{"formula": "bare amorphous InGaZnO4 substrate", "case": "surface Zn atom (bonded to 5 O; 3.0 Å below the adsorbate-free surface's top heavy atom) beside reacted AlEt3 (split into C4H10Al (on O) and C2H5 (on Ga)), coverage 0.86 per nm²", "xc": "r²SCAN ΔSCF on r²SCAN+rVV10 geometries", "remark": "its lab check passed, but had no case like this; one small patch, and a learned potential made the glass; other products may be lower", "Zn 2p3/2 chemical shift referenced to the substrate's own Zn 2p3/2 line [eV]": 0.17, "Zn 2p3/2 XPS shift due to initial-state effects, measured from the substrate's own peak [eV]": -0.04, "final-state contribution to the Zn 2p3/2 core-level shift relative to the substrate peak [eV]": 0.21}
{"formula": "HF2⁻ attack on a SiH2(OH)-SnH3 cluster representing SiGeSn with Si–Sn bond rupture in aqueous medium", "case": "3 further explicit waters, etchant at 1 mol/L, direct path with no adduct", "xc": "LC-ωPBE-D3(BJ)/SMD//B3LYP-D4", "remark": "this method missed its lab check; the change with temperature is unreliable", "log10 of the Eyring rate constant per bond (s⁻¹) at 80 °C and 1 M etchant": 2.3}
{"formula": "AlN(10-10) slab with each top Al terminated by a single NH2 and each top N by a single H", "case": "Cl atom (in Cl3Hf; bonded to Hf; accepting an H bond from N; one of 3 alike) of the adsorbed product of the step N-H* + HfCl4 → N-HfCl3* + HCl, coverage 1.08 per nm²", "xc": "HSE06 ΔSCF on r²SCAN+rVV10 geometries", "remark": "its lab check passed, but had no case like this; the product may have lower forms", "Cl 2p3/2 core-level binding energy (CLBE, from the surface's pre-adsorption vacuum level, aligned to one measured peak) [eV]": 202.75}
{"formula": "β-PbF2(111) slab", "case": "reaction Pb(hfac)* + F* → Pb vacancy + PbF(hfac)(g) at a top Pb atom (originally bonded to 7 F), 1.35 nm² cell", "xc": "r²SCAN+rVV10", "remark": "not checked against measurements; the vacancy's form may be peculiar to r2SCAN+rVV10", "ΔE_des of the etch product [eV]": 2.96}
{"formula": "hydroxylated monoclinic ZrO2(-111) surface (4.5 bridging OH/nm²)", "case": "O atom (bonded to C, and to Zr of the surface; accepting an H bond from O) of intact adsorbed hexafluoroacetylacetone (enol), coverage 0.75 per nm²", "xc": "PBEsol ΔSCF on r²SCAN+rVV10 geometries", "remark": "not checked against measurements; at best metastable, as a reacted form is lower; a bond of the surface opens", "core-level O 1s binding-energy shift (relative to O bonded to C in gaseous Hhfac) [eV]": -2.61}
{"formula": "hexagonal TaSi2", "sg": "P6222", "case": "vacancy-mediated Cu diffusion, on Si's site, paired with a vacancy of Si", "xc": "r²SCAN", "copper Bader net charge in the minimum-energy state [e]": -0.32, "local magnetic moment on Cu in the most stable configuration [Bohr magnetons]": 0.0, "relaxation volume in the lowest-energy state [Å3]": -0.1, "minimum Cu-Si distance in the ground state [Å]": 2.48, "minimum Cu-Ta distance in the ground state [Å]": 2.65}
{"formula": "gas-phase reaction AlHCl2 → AlCl + HCl", "xc": "r²SCAN-D4//PBE0-D3(BJ)", "remark": "the same calculation in ωB97M-V missed its lab check", "molar reaction enthalpy at 298 K [kJ mol⁻¹]": 233.3}
{"formula": "monoclinic (P21/c) ZrO2 with S on 3.12% of the anion sites", "case": "stress-free, Zr32O62S2 cell", "xc": "r²SCAN", "remark": "not checked against measurements", "shortest lattice parameter of the pseudocubic cell [Å]": 5.166, "pseudocubic lattice parameter b_pc, with a_pc ≤ b_pc ≤ c_pc [Å]": 5.278, "max(a_pc, b_pc, c_pc) [Å]": 5.290}
{"formula": "gas-phase dissociative electron attachment e⁻ + ZnH(tBu) → ZnH⁻ + tBu", "xc": "ωB97M-V//ωB97X-D3(BJ)", "remark": "not checked against measurements", "minimum energy thermochemically required for the reaction at 0 K [eV]": 1.69}
{"formula": "gas-phase EI fragmentation pathway SiFCl3 + e⁻ → SiFCl2 + Cl⁺ + 2e⁻", "xc": "B2GP-PLYP-D3(BJ)//ωB97X-D3(BJ)", "remark": "not checked against measurements", "minimum energy thermochemically required for the reaction at 0 K [eV]": 17.61}
{"formula": "clean W(110)", "case": "one impact of a neutral 25 eV F atom, incident along the normal, aimed at a point 0.1 Å from the highest W atom, on a line that passes 0.10 Å from W at the top and 1.48 Å from W 2.1 Å below the top, slab at 0 K, at the moment of the greatest force on the projectile", "xc": "r²SCAN", "remark": "not checked against measurements; the pseudopotentials make the closest collision's repulsion too high; one trajectory, not a mean", "potential energy referenced to the undisturbed surface and a distant projectile [eV]": 22.93}
{"formula": "Mo2N", "sg": "I41/amd", "case": "Ni migration by the interstitial mechanism", "xc": "optB86b-vdW on r²SCAN geometries", "remark": "not checked against measurements; the host's order may not be its lowest; the perfect host can distort, which makes this less sure; a lower, rearranged form of the interstitial may be missing", "E_m (3D) [eV]": 2.19, "solution energy at the highest saddle point, relative to bulk Ni [eV]": 4.31}
{"formula": "Al-terminated θ-CuAl2(110) under a graphene monolayer", "case": "cut with its top layer 1.35 Å above the next (Al) layer, termination variant 1, 163 Å² surface cell", "xc": "r²SCAN", "remark": "not checked against measurements", "fraction of reflected electrons with conserved in-plane wavevector": 1, "share of reflected electrons that change band": 0.16}
{"formula": "Mo(CH2CHCH2)Cp(CO)2 adsorbed on Mo(110)", "xc": "optB88-vdW//rev-vdW-DF2", "remark": "the same calculation in rev-vdW-DF2 missed its lab check on binding energies", "free energy of adsorption with harmonic vibrational contributions at 200 °C and 10 Pa [eV]": -3.39, "free energy of adsorption with harmonic vibrational contributions at 300 °C and 10 Pa [eV]": -3.05, "free energy of adsorption with harmonic vibrational contributions at 400 °C and 10 Pa [eV]": -2.72}
{"formula": "zinc-blende InP", "sg": "F-43m", "case": "Li on In's site, charge -2", "xc": "r²SCAN", "Li displacement from the ideal lattice site [Å]": 0.00}
{"formula": "decomposition of surface-bound CH3C(N)NC(CH2)O to surface-bound CH3C(N)NC(CH)O and hydrogen adatom on Cu(111)", "xc": "RPBE//rev-vdW-DF2", "remark": "not checked against measurements", "reaction energy for separately adsorbed reactants and products [eV]": 0.83}
{"formula": "interstitial H in a stack of amorphous Al2O3 between W(110) electrodes", "case": "1.1 Å from the electrode's outer plane at interface 1, 8.8×10¹³ per cm²", "xc": "r²SCAN", "remark": "one site in one model; another form of the defect shifts it differently; only its sign was checked against measurements", "electron Schottky barrier shift (positive if the effective work function rises) [eV]": -0.15}
{"formula": "gas-phase dissociative electron attachment e⁻ + GeMe2(NH2) → GeMe2 + NH2⁻", "xc": "B2GP-PLYP-D3(BJ)//ωB97X-D3(BJ)", "remark": "not checked against measurements; a structure keeps a stray imaginary mode", "minimum energy thermochemically required for the reaction at 0 K [eV]": 1.90}
{"formula": "GaN", "case": "Mn–vacancy defect pair (Mn_Ga–v_Ga), net spin 3 μB at charge -2 and 4 μB at charge -3", "xc": "HISS", "remark": "this method missed its lab check", "charge-state transition level (2−/3−) referenced to the VBM [eV]": 2.37, "charge-state transition level (2−/3−) under the CBM [eV]": 1.68}
{"formula": "Si0.5Ge0.5(100)-(2×1), with one Cl on each dimer atom", "case": "etch step (*Ge)(*Si)SiCl2 → the surface without it + SiCl2(g) (SiCl2 leaving; once the site has reacted with 1 HCl), 1.22 nm² cell", "xc": "transition-state theory on rev-vdW-DF2//r²SCAN+rVV10", "remark": "r2SCAN+rVV10 missed its lab check on barriers; a lower path may exist; includes the strain of a crowded layer; one random arrangement of the alloy; the products lie above the transition state; the saddle may be that of another motion", "log10 of the rate constant of the barrier-crossing step at 25 °C, with k in s⁻¹": -15.0, "log10 of the rate constant of the barrier-crossing step at 250 °C, with k in s⁻¹": -2.7, "log10 of the rate constant of the barrier-crossing step at 600 °C, with k in s⁻¹": 3.9}
{"formula": "the product complex of the gas-phase reaction Ti(N(CH3)2)4 + cyclo[NHSiH2NHSiH2] → Ti(cyclo[NSiH2NHSiH2])(N(CH3)2)3 + HN(CH3)2", "case": "singlet; second reactant: a molecular model of a silazane ring of two Si; surface modeled: silicon nitride", "xc": "PW6B95-D3(BJ)//ωB97X-D3(BJ)", "remark": "not checked against measurements; a structure keeps a stray imaginary mode", "H(298 K) − ΣH(free reactants, 298 K) [kJ mol⁻¹]": -75.7}
{"formula": "NO adlayer on the Al/Co-terminated CoAl(110) surface", "case": "0.91 nm² cell", "xc": "r²SCAN+rVV10//rev-vdW-DF2", "remark": "not checked against measurements; the slab's lower magnetic state isn't used", "mean energy of adsorption per adsorbed species at 1.1 nm⁻² (more negative = stronger binding, zero = unbound) [eV]": -2.72, "mean energy of adsorption per adsorbed species at 4.4 nm⁻² (more negative = stronger binding, zero = unbound) [eV]": -2.81, "mean energy of adsorption per adsorbed species at 6.6 nm⁻² (more negative = stronger binding, zero = unbound) [eV]": -2.57, "mean energy of adsorption per adsorbed species at 15.4 nm⁻² (more negative = stronger binding, zero = unbound) [eV]": -1.73, "mean energy of adsorption per adsorbed species at 17.6 nm⁻² (more negative = stronger binding, zero = unbound) [eV]": -1.46}
{"formula": "reaction AlCpCl* → Al(Cp)* + Cl* on Al/Ir-terminated IrAl(110)", "xc": "harmonic transition-state theory on r²SCAN+rVV10//rev-vdW-DF2", "remark": "the same calculation in rev-vdW-DF2 missed its lab check on barriers", "log10 of the forward rate constant in s⁻¹ at 200 °C": -0.9, "log10 of the forward rate constant in s⁻¹ at 300 °C": 1.8, "log10 of the forward rate constant in s⁻¹ at 400 °C": 3.7, "log10 of the reverse rate constant in s⁻¹ at 300 °C, per site at unit coverages": 8.2}
{"formula": "polar dissociation of an isolated HNiPr2 molecule to (CH3)2CHNHC(CH3)2⁺ and H⁻ by electron impact", "case": "parent molecule: diisopropylamine", "xc": "CCSD(T)//ωB97X-D3(BJ)", "remark": "not checked against measurements", "minimum energy thermochemically required for the reaction at 0 K [eV]": 7.94}
{"formula": "an O vacancy in amorphous In-Ga-Zn oxide (In:Ga:Zn = 2:1:2)", "case": "161-atom sample no. 7, Fermi level at the conduction band minimum, against ½O2", "xc": "HSE", "remark": "a learned potential made the glass; not checked against measurements", "minimum formation energy among the sites for charge 0 [eV]": 2.12}
{"formula": "the gas-phase reaction Al(CH3CH(CH2)CH3)F2 → AlF2 + CH3CH(CH2)CH3", "xc": "rev-vdW-DF2//PBE0-D3(BJ)", "remark": "not checked against measurements", "molar reaction enthalpy at 298 K [kJ mol⁻¹]": 314.5}
{"formula": "an extra Al atom in amorphous W4N", "case": "relaxed from the largest voids, mean over sites", "xc": "r²SCAN", "remark": "this method missed its lab check; a learned potential made the glass; other atoms move most in some hops; single hops understate the barrier to diffusion", "E_m of the easiest single hop [eV]": 1.28, "transition-state solution energy for the easiest hop, relative to bulk aluminum [eV]": 1.86}
{"formula": "wurtzite Al0.67Sc0.33N with oxygen substituted on 6.25% of anion sites and a compensating cation-vacancy concentration of 2.08% of cation sites", "case": "stress-free, one quasi-random Al31Sc16N45O3 cell, single domain", "xc": "r²SCAN", "remark": "not checked against measurements", "piezoelectric modulus e33 [C/m²]": 2.27, "piezoelectric modulus e31 [C/m²]": -0.64, "piezoelectric modulus e15 [C/m²]": -0.23, "effective thin-film piezoelectric coefficient e31,f [C/m²]": -1.97}
{"formula": "amorphous Al2O3 with 7.2 OH per nm²", "case": "tricarbonyl(cycloheptatriene)molybdenum adsorbed on a full inhibitor layer of acetylacetone (enol) (bound by Hacac + OH* → C5H7O2* + H2O; 3.6 per nm²), 1.11 nm² cell", "xc": "transition-state theory on r²SCAN+rVV10", "remark": "not checked against measurements; one patch of a glass that a learned potential made; the slab has a lower form; with estimated vibrations", "Arrhenius activation energy of molecular desorption at 250 °C [eV]": 0.58, "log10 of the desorption prefactor of the molecularly adsorbed species in s⁻¹ at 250 °C": 17.9, "log10(k_des/s⁻¹) for molecular desorption at 150 °C": 11.0, "log10(k_des/s⁻¹) for molecular desorption at 250 °C": 12.4}
{"formula": "the reaction Mo((CH3)3CN)2(N(CH3)2)2(g) + Si2H6(g) → MoSi2(s) + 2 CH3C(CH2)CH3(g) + 2 CH3NCH2(g) + 5 H2(g) + N2(g)", "xc": "RPBE//rev-vdW-DF2", "remark": "this method missed its lab check, putting depositions too far uphill", "electronic energy of reaction [eV]": 1.10, "Gibbs free energy change at 200 °C for gaseous reactants and products each at 1 bar [eV]": -4.85, "Gibbs free energy change at 300 °C for gaseous reactants and products each at 1 bar [eV]": -5.91, "Gibbs free energy change at 400 °C for gaseous reactants and products each at 1 bar [eV]": -6.97}
{"formula": "amorphous 1:4:1 indium-gallium-zinc oxide", "case": "11 O atoms (those within 4 Å of the defect) at interstitial H (charge -1; as H on metal; nearest metals Ga at 1.6 Å, Zn at 2.5 Å, Ga at 2.7 Å, In at 2.9 Å and In at 3.3 Å)", "xc": "r²SCAN", "remark": "not checked against measurements; a learned potential made the glass; usually not the lowest form at this charge; without the cell's charged background, about 0.2 eV higher per unit of positive charge", "mean initial-state O 1s core-level shift (CLS) in binding energy vs. the same atoms without the defect [eV]": -0.20}
{"formula": "gaseous TiF3", "case": "name: titanium trifluoride", "xc": "ωB97X-D3(BJ)", "zero-point vibrational energy [eV]": 0.164}